crystal, space group, system, functional, remark, result, expt.
ordered Hf0.5Ti0.5O2, No. 47, -, r²SCAN, -, harmonic mean of the directional hole effective masses 2.134 m_0, -
NaBiSe2, No. 227, -, PBE, doubtful, harmonic mean of the directional hole effective masses 1.068 m_0, -
Cu3TaSe4, P-43m, on the lattice of Cu3TaS4, rSCAN, -, harmonic mean of the directional hole effective masses 0.577 m_0, -
Si2CO6, No. 21, -, PBE, doubtful, harmonic mean of the directional hole effective masses 2.431 m_0, -
YAl2N3, Cmc21, -2% uniaxial strain along [010], PBEsol, -, harmonic mean of the directional hole effective masses 1.195 m_0; ΔE vs. the undeformed cell 2.567 meV/atom; uniaxial stress (tension positive) -3.214 GPa, -
As2SiO5, No. 36, -, PBE, -, harmonic mean of the directional hole effective masses 2.572 m_0, -
Ba2TiPbO6, No. 225, -, PBEsol, doubtful, harmonic mean of the directional hole effective masses 1.123 m_0, -
MgZnSiO4, C2/m, -2% uniaxial strain along [010], PBE, doubtful, harmonic mean of the directional hole effective masses 2.990 m_0, -
GeHf5N8, No. 6, -, PBE, doubtful, harmonic mean of the directional hole effective masses 1.658 m_0, -
ordered Ga0.2Al0.8As, No. 8, uniaxial strain ∥ [001]: -3%, mBJ, -, harmonic mean of the directional hole effective masses 0.297 m_0, -
Al2Se3, No. 146, (0001) in-plane biaxial strain of +0.75%, r²SCAN, -, harmonic mean of the directional hole effective masses 1.318 m_0; ΔE vs. the undeformed cell 0.883 meV/atom; ⟨σ∥⟩ (tension positive) 0.755 GPa, -
TiO2, P63/mmc, -, r²SCAN, doubtful, harmonic mean of the directional hole effective masses 1.478 m_0, "TiO2 (anatase, I41/amd): hole mass = 0.8 m_e"
Sc2GaN3, No. 12, uniaxial strain ∥ [100]: -1%, PBE, -, harmonic mean of the directional hole effective masses 0.569 m_0; ΔE vs. the undeformed cell 1.271 meV/atom; uniaxial stress (tension positive) -3.549 GPa, -
ordered KTa0.5Nb0.5O3, No. 160, "(0001) biaxial strain, ε∥ = +4.5%, ε⊥ = 0", PBE, doubtful, harmonic mean of the directional hole effective masses 1.799 m_0, -
Ge2SnN4, No. 11, -, PBEsol, doubtful, harmonic mean of the directional hole effective masses 4.746 m_0, -
Ba3ZrSn2O9, No. 123, -, r²SCAN, -, harmonic mean of the directional hole effective masses 1.818 m_0, -
MnO, No. 166, uniaxial strain ∥ [11-20]: +1%, PBEsol, -, harmonic mean of the directional hole effective masses 0.699 m_0; maximum local spin moment 4.263 μB; ΔE vs. the undeformed cell 0.467 meV/atom; uniaxial stress (tension positive) 1.558 GPa, "unstrained MnO (NaCl type, rhombohedrally distorted, R-3m): ordered moment = 4.7 μB (for Mn)"
demicheleite-(Br) (BiSBr), -, uniaxial strain ∥ [010]: +2.4%, PBE+D3(BJ), -, harmonic mean of the directional hole effective masses 0.756 m_0; ΔE vs. the undeformed cell 2.107 meV/atom; uniaxial stress (tension positive) 1.047 GPa, -
HfSiC2, No. 156, -, GLLB-SC, doubtful, harmonic mean of the directional hole effective masses 4.073 m_0, -
ordered In0.5Sc0.25Al0.25N, No. 8, uniaxial strain ∥ [100]: +2%, WC, doubtful, harmonic mean of the directional hole effective masses 1.605 m_0, -
InGa2AlO6, R3, -, revTPSS, doubtful, harmonic mean of the directional hole effective masses 1.791 m_0, -
OsSb2, Pnnm, -, PBEsol, -, harmonic mean of the directional hole effective masses 0.410 m_0, -
GaAlO3, No. 161, (0001) in-plane biaxial strain of -0.8%, PBE, -, harmonic mean of the directional hole effective masses 1.484 m_0; ΔE vs. the undeformed cell 2.067 meV/atom; ⟨σ∥⟩ (tension positive) -4.077 GPa, -
YGa2Al3N6, No. 156, -, PBEsol, -, harmonic mean of the directional hole effective masses 0.892 m_0, -
ZrGe2N4, R3m, -, PBEsol, doubtful, harmonic mean of the directional hole effective masses 1.224 m_0, -
Al3Ta3N8, No. 6, -, r²SCAN, doubtful, harmonic mean of the directional hole effective masses 1.395 m_0, -
Ba2SrTi3O9, No. 65, uniaxial strain ∥ [100]: -1.2%, r²SCAN, doubtful, harmonic mean of the directional hole effective masses 1.177 m_0, -
ordered MgS0.75Te0.25, No. 8, at 4 GPa, PBE, doubtful, harmonic mean of the directional hole effective masses 0.604 m_0, -
Al3P2N, No. 36, -, LDA, -, harmonic mean of the directional hole effective masses 0.571 m_0, -
LaYO3, No. 156, -, optB88-vdW, -, harmonic mean of the directional hole effective masses 1.108 m_0, -
ordered Mg0.5Hg0.5Se0.5Te0.5, No. 25, keeping the CdHgSeTe lattice, PBE, doubtful: the gap is so narrow that the bands may be inverted, harmonic mean of the directional hole effective masses 0.111 m_0, -
TaVO5, Cm, +1.5% uniaxial strain along [100], PBE, -, harmonic mean of the directional hole effective masses 2.224 m_0, -